Calculated properties

CdZn₇S₇Se [P3m1], neutral point defect Va_S (site 4 of 7), 48-atom cell, chemical potentials of the pure elements | MACE-MPA-0 (machine-learned potential) | formation energy 4.04 eV
Zr₂Ni₄GaSb [C2/m] | DFT (LDA) | density of states within about 0.4 eV of the Fermi level 0.565 states/eV per atom
Ca₂Sc₃Se₆ [C2/m] | DFT-PBEsol | elastic Debye temperature 332.2 K
ZnSnSbBi [R3m] | DFT (LDA) | density of states within about 0.2 eV of the Fermi level 0.192 states/eV per atom | mean Fermi velocity 5.616 10⁵ m/s
In₅Al(010) slab [Cmmm], film thickness 13.2 Å | DFT-HSE06 (remark: doubtful) | density of states within about 0.2 eV of the Fermi level 0.375 states/eV per atom
MgCoSn [P4/nmm] | MACE-MPA-0 (machine-learned potential) | volume 18.3 Å³ per atom
Cu₂CdSiS₂Te₂ [Fmm2], point defect Bi_Te, substitution level 1/8 | DFT-PBEsol | substitution energy 1.33 eV
Au₄AgCu₂Sn₅ [P3m1], neutral point defect Va_Au (site 4 of 4), supercell of 36 atoms | HISS | density of states within about 0.4 eV of the Fermi level 0.308 states/eV per atom
RuNi₈(110) slab [I4/mmm], film thickness 10.5 Å | PET-OMat-S (machine-learned potential) | surface energy 2.30 J/m²
RbKPt₂O₄(010) slab [Amm2], film thickness 11.8 Å | DFT-r2SCAN | mean distance to the nearest neighbour 2.156 Å | distance between the film's outermost nuclei 9.365 Å | shortest distance between two atoms 1.956 Å
TeO2 [Pmc21] | mTASK | median energy of the optical transitions 8.046 eV
ScNi₂Ag [P4/mmm], point defect Hf_Sc, substitution level 1/8 | DFT-HSE06 (remark: doubtful: it includes the strain energy of another functional's geometry) | substitution energy 0.74 eV
K₂NaScF₆, slab model of the (100) surface, roughly 12 Å in thickness, outermost F sites occupied by Br | DFT-PBEsol | electron affinity 3.36 eV
TiRh₂Al₃(110) slab [P4/mmm], film thickness 6.2 Å | DFT-HSE06 | calculated band gap 0.00 eV
ScZrRuCo(110) slab [P4mm], film thickness 9.0 Å | mBEEF (remark: doubtful) | largest spin moment on one atom 1.309 μB
Pb₄Cd₂TeSSe₄ [C2] | DFT-r2SCAN | formation energy -0.61 eV per atom
SiP₂O₇ [P2₁/c], point defect Bi_Si, substitution level 1/4 | SevenNet-l3i5 (machine-learned potential) | substitution energy 6.03 eV
hexagonal Gd2O2S [P-3m1], (11-20) surface, 3.8 Å film | HSE03 | largest spin moment on one atom 6.882 μB
Fe₃CoPt₂Ni₂ [Pmmm], point defect Al_Fe (next to 4 Fe, 4 Ni and 4 Pt), substitution level 1/12 | DFT-r2SCAN | density of states within about 0.4 eV of the Fermi level 0.536 states/eV per atom | spin polarisation near the Fermi level -52.38 % | net spin moment of the cell 49.6 μB | largest spin moment on one atom 3.225 μB
Hf₃TiAl₈ [R3m], point defect Sc_Ti, substitution level 1/4 | DFT-r2SCAN | substitution energy -0.38 eV
anticotunnite Li₂O(010) slab, film thickness 9.3 Å | PET-OMAD-S (machine-learned potential) | surface energy 0.82 J/m²
Zr₂Sn(112̄0) slab [P6₃/mmc], film thickness 10.0 Å | DFT-PBEsol | work function 4.14 eV
Pt₅Al(101̄0) slab [P6̄2m], film thickness 12.4 Å | DFT-PBEsol | work function 5.36 eV
Fe₇Ir [I4/mmm], neutral point defect Fe_Ir, supercell of 32 atoms | MS-B86bl | density of states within about 0.4 eV of the Fermi level 0.805 states/eV per atom | spin polarisation near the Fermi level 21.45 % | net spin moment of the cell 72.02 μB | largest spin moment on one atom 2.576 μB
BeZnSiGeAs₄ [I4̄] | GAM (remark: doubtful) | electron effective mass 0.17 electron masses
AuAsTe [Pnma] | DFT-PBEsol (remark: without LO-TO splitting) | highest zone-center phonon 215 cm⁻¹
La₂PtAl₆Si₄(101̄1) slab [R3̄m], film thickness 10.8 Å | DFT-r2SCAN | density of states within about 0.2 eV of the Fermi level 0.280 states/eV per atom
Ge₅Si₄C [R3m] | DFT-r2SCAN | lattice constant a 3.794 Å | lattice constant c 46.75 Å | density 4.167 g/cm³ | mean distance to the nearest neighbour 2.276 Å | shortest distance between two atoms 2.017 Å
durangite (NaAlAsO₄F), neutral point defect Va_F, supercell of 32 atoms | HLE16 | net spin moment of the cell 0.998 μB | largest spin moment on one atom 0.092 μB
FeNiZn₂ [P4mm] | DFT-HSE06 | density of states within about 0.4 eV of the Fermi level 0.281 states/eV per atom | spin polarisation near the Fermi level -32.41 % | largest spin moment on one atom 3.129 μB
MgPd₃O₆ [Cmmm] | optB88-vdW | calculated widest gap near the Fermi level 0.344 eV | calculated gap between filled and empty levels 0.344 eV
HfPdGe [Pnma] | PET-OMat-S+D3(BJ) (machine-learned potential) | shear modulus (Hill average) 77.00 GPa | Young's modulus (Hill average) 200.0 GPa | highest zone-centre vibration of the computed cell 253.7 cm⁻¹ | Poisson's ratio (Hill average) 0.298 | longitudinal speed of sound in a polycrystal 4.727 km/s | transverse speed of sound in a polycrystal 2.534 km/s